DFT results

Task: estimate the WC result for a sheet of WMoSe4 (ε_biax = +2% in plane).
Answer: hole eff. mass (directional harmonic avg.) 0.502 m_0, elastic strain energy 10.30 meV per atom and average in-plane stress (tensile positive) 2.707 N/m

Q: What does DFT (r2SCAN) give for Zn5SSe4 in R3m ((0001) plane strained biaxially by +1%)?
A: The hole eff. mass (directional harmonic avg.) is 0.311 m_0.

Q: What does DFT (PBEsol) give for BaSrTi2O6 in Pmm2 (+0.8% uniaxial strain along [001]) (remark: doubtful)?
A: The hole eff. mass (directional harmonic avg.) is 1.175 m_0.

Q: What does DFT (LDA) give for Ga7P4As3 in R3?
A: The hole eff. mass (directional harmonic avg.) is 0.147 m_0.